Si (silicon), complex formed by a substitutional Ge dopant and a substitutional Te dopant, charge +2, atom: Si with 3 Si at 2.34 to 2.35 Å and 1 Te at 2.62 Å, 2.6 Å from the defect; HSE06 ΔSCF on r2SCAN geometries (remark: such values missed their lab check; one k-point can split like atoms by about 0.3 eV; the frozen core may make Si's shifts 10 to 20% too large); Si 2p core-level binding energy shift from the defect-free crystal 1.33 eV
a-TiO2 slab with 4.1 surface OH per nm², reaction O-H* + MoO2Cl2 → O-MoO2Cl* + HCl, 1.46 nm² periodic slab, gas held at 10 Pa; transition-state theory on ωB97M-V//r2SCAN+rVV10 (remark: not checked against measurements; one patch of a glass that a learned potential made); Ea,des of the gaseous product at 250 °C (Arrhenius) 0.37 eV; base-10 logarithm of the product desorption rate constant in s⁻¹ at 250 °C 11.7
BCl(NCO) + Cl⁻ channel of DEA to gaseous BCl2(NCO); r2SCAN-D4//ωB97X-D3(BJ) (remark: not checked against measurements); minimum energy thermochemically required for the reaction at 0 K 1.36 eV
zinc-blende Si0.5Ge0.5 in F-43m, no. 216, B interstitial, an ordered alloy, charge +1, C3v symmetry, local vibrational mode: the 2nd highest of 3 found about its light atoms, mostly of atoms other than the defect's B, in a phonon gap; DFT-r2SCAN (remark: its lab check passed, but had no case like this; the structure may be metastable in r2SCAN; further local modes may be missing); ω_harm 278 1/cm; harmonic vibrational frequency (64-site supercell, single k-point) 280 1/cm; harmonic LVM frequency for ¹⁰B instead of ¹¹B at the defect B site 279 1/cm; ω_harm (²⁸Si → ³⁰Si at one Si 2.02 Å from defect B) 273 1/cm
cubic SrTiO3 in Pm-3m, Zn on Sr's site; r2SCAN with HSE06 band edges (remark: the carriers may be the host's own; a charge may not be stable; the host's gap is unsure; the carriers probably lie mostly on the host's atoms); (0/+2) defect level above the top of the valence band 0.67 eV; (0/+2) defect level below the bottom of the conduction band 2.66 eV
reaction H2* + Br* → HBr* + H* on Si-terminated TiSi(210) (axes b < c < a); RPBE//rev-vdW-DF2; activation barrier with respect to the separately adsorbed reactants 1.52 eV
the aqueous cleavage of the Si-N bond of Si(NH2)2F-NHSiH3 (a cluster model of silicon nitride) by water, 4 further explicit waters, in pure water, an alternative to the lowest path found, associative path; ωB97M-V/C-PCM//B3LYP-D4 (remark: this method missed its lab check; ωB97M-V's Si-N barriers are far below those from measured etch rates); Gibbs free energy barrier at 25 °C (largest rise from the reactants or any preceding minimum) 63.2 kJ mol⁻¹
amorphous Si3N4, surface groups: 4.3 NH2/nm² + 4.3 NH/nm², reaction [C6H4N3]* + Ru(EtCp)2 → EtCp* + [C6H4N3]Ru(EtCp) (Ru(EtCp)2 = bis(ethylcyclopentadienyl)ruthenium) at a full inhibitor layer of benzotriazole (bound by benzotriazole + NH2* → C6H4N3* + NH3; 3.4 per nm²), less one molecule per cell,, 1.16 nm² periodic slab, gas held at 10 Pa; transition-state theory on r2SCAN+rVV10 (remark: not checked against measurements; from a constrained structure, not a true saddle; its edge-sharing tetrahedra may be unusually reactive; one patch of a glass that a learned potential made; the slab has a lower form; with estimated vibrations); log10 of the first-order pre-exponential factor for reaction of the adsorbed species in s⁻¹ at 250 °C 12.9; log10 k_fwd (k_fwd in s⁻¹, adsorbed reactant) at 250 °C -39.1
In-Ga-Zn oxide (amorphous, 3:1:1 metal atomic ratio), O atom (neighbours Ga at 1.81 Å (which has 5 O), In at 2.13 Å (6 O), In at 2.18 Å (6 O)), defect-free, melt-quenched sample 1; DFT-r2SCAN (remark: not checked against measurements; a learned potential made the glass); O 1s binding energy shift in the initial-state approximation, relative to the O mean in the pristine film -0.19 eV
A15 Mo3Pt in Pm-3n, r2SCAN structure; DFT-PBEsol (remark: the lattice has imaginary phonons at 295 K in one or more functionals); ⟨vF⟩ 4.44 ×10⁵ m/s
gas-phase reaction Mo(OEt)4 → Mo(OEt)3 + OEt; r2SCAN-D4//PBE0-D3(BJ) (remark: not checked against measurements); reaction enthalpy for bond cleavage at 298 K 310.9 kJ mol⁻¹
gas-phase ion-pair formation e⁻ + Ru(CO)3(tBu-dad) → Ru(CO)3⁻ + tBu-dad⁺ + e⁻, tBu-dad: 1,4-di-tert-butyl-1,4-diazabutadiene; ωB97M-V//ωB97X-D3(BJ) (remark: not checked against measurements); minimum energy thermochemically required for the reaction at 0 K 9.20 eV
Al3Sc in Pm-3m, Ar trapped at a vacancy of Al, Ar next to 4 Sc and 8 Al; DFT-r2SCAN (remark: rough, from a coarse k-mesh); Ω_rel 17.9 Å³
a free-standing (11-20) film of 10 cation layers cut from wurtzite (P63mc) ZnO, with 1 × (O replaced by 2 F) on each face per 29 Å² cell; r2SCAN+rVV10 (remark: not checked against measurements); polar displacement ratio u_mid/u_bulk (mid-film component along u_bulk) 101 %; magnitude of the lateral cation–anion polar displacement at the film's mid-thickness 0.629 Å; magnitude of the relative cation–anion displacement along the surface normal in the middle of the slab 0.000 Å
m-hafnium oxide, complex formed by the H interstitial and the H interstitial, net magnetization 1 μB (q = +1), 0 μB (q = 0), metastable geometry for q = 0; HISS (remark: one charge is never the lowest (negative U); a lower electronic state was found; the host also self-traps holes; such values missed their lab check); luminescence band width at 0 K for capture of a hole by the defect with charge 0 0.50 eV
gas-phase dissociation InMe(SMe) → InMe + SMe; CCSD(T)//ωB97X-D3(BJ) (remark: not checked against measurements); bond strength (BDE, 0 K) 1.52 eV
Cu(111) (clean surface), ordered monolayer of the phosphonic acid C11H23O3P (R-PO(OH)2 → RPO3H* + ½ H2, R = undec-10-enyl), 4.55 molecules/nm², 1 per cell; rev-vdW-DF2 (remark: not checked against measurements); ΔE_rxn per molecule (vs uncoated surface + gas, negative if favourable) -2.12 eV; ΔE_rxn per unit area (vs uncoated surface + gas, negative if exothermic) -9.7 eV/nm²; WF of the uncoated surface 5.06 eV
an SnS-type monolayer of GeS, at -1% biaxial strain, uniform polarization reversal at fixed lattice; DFT (LDA) (remark: not checked against measurements); activation barrier for polarization switching 59.87 meV per 4-atom cell
CoCp(CO)2 adsorbed on hydroxylated monoclinic ZrO2(-111), with 4.5 bridging OH per nm², coverage 0.75 per nm², intact; r2SCAN+rVV10; adsorption-induced deformation energy of the surface 0.10 eV; adsorbate distortion energy 0.02 eV; interaction energy between the distorted adsorbate and distorted surface -1.07 eV; nonlocal correlation contribution to the adsorption energy (dispersion) -0.51 eV
amorphous InGaZnO4, Ga atom (bonded to 5 O; 3.59 Å from the defect) at an O vacancy holding one H (charge +1; as H on metal; the missing O was bonded to 1 In, 2 Ga and 1 Zn; nearest metals Zn at 2.0 Å, Ga at 2.2 Å, In at 2.3 Å, Zn at 3.3 Å and Ga at 3.4 Å); HSE06 on r2SCAN geometries (remark: such values missed their lab check; a learned potential made the glass; includes a lasting rearrangement of the glass); nuclear quadrupole coupling constant C_Q of ⁷¹Ga 15.9 MHz
an isolated pair of neutral Sc and Te atoms, lowest electronic state found, relative to the separate atoms; scalar-relativistic PBE0 (remark: not checked against measurements); interatomic potential at 0.6 Å 1047.4 eV; interatomic potential at 0.7 Å 617.4 eV; interatomic potential at 0.8 Å 389.9 eV; interatomic potential at 0.9 Å 258.4 eV; interatomic potential at 1 Å 175.4 eV; interatomic potential at 1.1 Å 119.4 eV
e + GeHCl2 → H + GeCl2+ + 2e (dissociative ionization, gas phase); PBE0-D3(BJ)//ωB97X-D3(BJ) (remark: not checked against measurements); minimum energy thermochemically required for the reaction at 0 K 11.32 eV
gas-phase reaction ZrCp2F2 → ZrCp2F + F; a collision-limit estimate on PBE0-D3(BJ) (remark: not checked against measurements); common logarithm of an upper bound on the high-pressure-limit rate constant in s⁻¹ at 200 °C -44.0; common logarithm of an upper bound on the high-pressure-limit rate constant in s⁻¹ at 300 °C -33.2; common logarithm of an upper bound on the high-pressure-limit rate constant in s⁻¹ at 400 °C -25.6
e + IrHCl2 → H + IrCl2+ + 2e (dissociative ionization, gas phase); ωB97M-V//ωB97X-D3(BJ) (remark: not checked against measurements); minimum energy thermochemically required for the reaction at 0 K 12.69 eV